Calculated properties

the orthorhombic Pd3Te2 (010)/tetragonal TiAl3 (001) interface was studied in r²SCAN+rVV10, where its ideal work of separation (W_sep) equals 3.35 J/m2, its minimum atom–atom distance between film and substrate equals 2.48 Å and its CPD equals 0.47 eV. the orthorhombic CrB (021)/orthorhombic NiGe (001) interface was studied in r²SCAN+rVV10, where its ideal work of separation (W_sep) equals 3.67 J/m2, its minimum atom–atom distance between film and substrate equals 1.98 Å and its CPD equals 0.88 eV. Within r2SCAN, substitutional Mg on Ge or Si sites at the Si0.75Ge0.25/Si(110) interface (areal density 1.19 × 10¹⁴ cm⁻²) (remark: another sort of site lies lower; the alloy is an ordered stand-in) is found to have a ΔE vs. main interface site (Ge site, Si0.75Ge0.25 atomic layer 1) of 0.04 eV, a ΔE vs. main interface site (Si site, Si0.75Ge0.25 atomic layer 1) of 0.00 eV, an energy at the Si site in the second atomic layer of Si0.75Ge0.25 relative to the main interface site of 0.00 eV, an energy at the Ge site in the second atomic layer of Si0.75Ge0.25 relative to the main interface site of 0.01 eV, an energy for Ge-site substitution in the Si0.75Ge0.25 interior with respect to the main interfacial site of 0.00 eV and a ΔE (interstitial in Si0.75Ge0.25 interior minus main interface site) of -0.08 eV. Within r²SCAN+rVV10, the orthorhombic CaZrO3 (010)/cubic Fe (100) interface (remark: this method missed its lab check) is found to have a static dielectric constant κ of the film's parent bulk crystal perpendicular to the interface of 49.4 and an ion-clamped dielectric constant of the film's bulk crystal perpendicular to the film plane of 4.23. Pb (001) on a TiO2 (001) (brookite structure) substrate was studied in r²SCAN+rVV10 (remark: this method failed a lab check: a work of adhesion's change between two substrates), where its separation work equals 0.45 J/m2, its effective work of adhesion min(W_sep, 2γ_metal) equals 0.45 J/m2 and its contact angle (CA) equals 92 degrees. the hexagonal CdSe (10-10)/trigonal SnS2 (0001) interface was studied in r²SCAN+rVV10, where its ideal work of separation (W_sep) equals 0.20 J/m2, its minimum atom–atom distance between film and substrate equals 3.29 Å and its interfacial dipole shift equals 0.03 eV. Within dielectric-dependent PBE0, amorphous Sc0.6Hf0.4O1.7 on GaN (remark: a learned potential made the glass) is found to have a calculated E_g of the dielectric of 6.102 eV. Within r²SCAN+rVV10, Cr (110) on a Ti-terminated Ti3SiC2 (0001) (312 MAX type) substrate is found to have an interface spacing of 2.43 Å. Within r²SCAN+rVV10, the orthorhombic Cu3Sn (100)/apatite Ca5P3O12F (10-11) interface is found to have a minimum atom–atom distance between film and substrate of 1.98 Å and an interfacial dipole shift of 1.10 eV. Within r²SCAN+rVV10 with HSE06 band edges, orthorhombic TiGe2 (010) on top of PbFCl-type BaHCl (001) (remark: this method failed a lab check: a barrier's change between two metals on one substrate) is found to have an n-SBH of 1.85 eV and a p-SBH of 2.58 eV. Within r2SCAN, largely disordered Hf3Ru on an a-HfO2 substrate, with 4.5 O/nm² at the interface (remark: a learned potential made the glass) is found to have a metal work function after separation from the dielectric of 3.813 eV. F-43m InAs(110) on P-4m2 CdZnTe2(112) [zincblende (110)] was studied in r²SCAN+rVV10 with dielectric-dependent hybrid r²SCAN band edges (remark: not checked against measurements), where its valence band offset E_v(InAs) − E_v(CdZnTe2) equals 0.20 eV and its conduction band offset E_c(InAs) − E_c(CdZnTe2) equals -1.32 eV. the ErH2/SiGe (110) contact was studied in r2SCAN, where its areal energy density of the interface equals 0.58 J/m2. Al substituting for Ge or Si at the NiSi0.5Ge0.5(010)/Si0.5Ge0.5(001) interface (areal density 1.62 × 10¹⁴ cm⁻²) was studied in HSE06 (remark: an idealized interface; the same calculation in r2SCAN failed its lab check), where its n-type SBH equals 0.76 eV and its φ_B,p equals 0.16 eV. a PbTiO3/La0.5Y0.5Al0.75Ga0.25O3 heterostructure (substrate: NdGaO3(001)) was studied in a dielectric-dependent hybrid with spin–orbit coupling (remark: this method failed a lab check: barrier for electrons), where its conduction band offset E_c(La0.5Y0.5Al0.75Ga0.25O3) − E_c(PbTiO3) equals 3.084 eV. Within r²SCAN with hybrid band edges, a-Nb0.9Nd0.1O2.4 on top of 4H-SiC (remark: a learned potential made the glass; this method failed a lab check: barrier for electrons; 4f levels left out) is found to have a conduction-band offset ΔE_c (barrier for electrons) of -0.164 eV. CoSi2(001)/Si(001) interface, sevenfold-coordinated structure, with Er substituted for Co (areal density 1.69 × 10¹⁴ cm⁻²) was studied in HSE06 (remark: another sort of site lies lower; a lone dopant may differ; an idealized interface; the same calculation in r2SCAN failed its lab check), where its n-type SBH equals 0.22 eV and its φ_B,p equals 0.93 eV. Within r²SCAN with HSE06 band edges, the CaBi2/Ge (100) contact (remark: this method failed its lab check) is found to have an n-SBH of 0.32 eV and a p-SBH of 0.33 eV. the MoRh3/3C-SiC (110) contact was studied in r2SCAN, where its areal energy density of the interface equals 1.87 J/m2. Within r²SCAN with HSE06 band edges, the ErZn12/AlGaN2 (10-10) contact (remark: this method failed its lab check; 4f levels left out) is found to have an n-SBH of 2.12 eV and a p-SBH of 2.06 eV. Within r²SCAN with HSE06 band edges, Os3Pt on an a-HfO2 substrate (remark: a learned potential made the glass; doubtful) is found to have a p-SBH of 3.191 eV. the Y3Si5/AlSb (001) contact was studied in r2SCAN, where its areal energy density of the interface equals 0.38 J/m2. Within r²SCAN+rVV10, the tetragonal WO3 (001)/pyrochlore La2Sn2O7 (100) interface is found to have an ideal work of separation (W_sep) of 1.22 J/m2, a minimum atom–atom distance between film and substrate of 1.96 Å and an interfacial dipole shift of 0.38 eV. 1L-Mo0.75W0.25S2/1L-MoSi2N4 was studied in r²SCAN+rVV10, where its interlayer adhesion energy equals 20.17 meV Å⁻², its interlayer separation equals 3.333 Å and its dipole-induced potential step at the interface equals 0.124 eV. MnSi3 on an a-ZrO2 substrate was studied in r²SCAN with HSE06 band edges (remark: a learned potential made the glass; doubtful), where its p-SBH equals 3.939 eV. Within r²SCAN with HSE06 band edges, TiB2 on AlGaN2(0001) (remark: this method failed its lab check) is found to have an n-SBH of 2.40 eV and a p-SBH of 1.79 eV. Within r²SCAN+rVV10, the tetragonal Dy2O2Te (102)/tetragonal Ag2BaGeS4 (110) interface is found to have an ideal work of separation (W_sep) of 0.83 J/m2, a minimum atom–atom distance between film and substrate of 2.25 Å and an interfacial dipole shift of -0.79 eV. L12 VRh3 (111) on top of trigonal HfS2 (0001) was studied in r²SCAN+rVV10 with HSE06 band edges (remark: this method failed a lab check: a barrier's change between two metals on one substrate), where its n-SBH equals 0.27 eV and its p-SBH equals 1.57 eV. the cubic La2Hf2O7 (110)/bcc Mo (110) interface was studied in r²SCAN+rVV10 (remark: this method missed its lab check), where its ion-clamped dielectric constant of the film perpendicular to its plane equals 4.34. tetragonal ZnSnP2 (110) on tetragonal CdSnP2 (110) was studied in r²SCAN+rVV10 with dielectric-dependent hybrid r²SCAN band edges (remark: not checked against measurements), where its valence band offset E_v(ZnSnP2) − E_v(CdSnP2) equals 0.03 eV and its conduction band offset E_c(ZnSnP2) − E_c(CdSnP2) equals 0.52 eV. Within r²SCAN+rVV10, P-31m SrSb2O6(11-20) on P21/m ZrSe3(001) is found to have an ideal work of separation (W_sep) of 0.29 J/m2, a minimum atom–atom distance between film and substrate of 2.93 Å and an interfacial dipole shift of 0.60 eV. 1L-MoTeSe/1L-PtTeS was studied in HSE06 with r²SCAN's spin-orbit shift, where its calculated band gap E_g of PtTeS equals 1.230 eV and its calculated band gap E_g of MoTeSe equals 1.592 eV.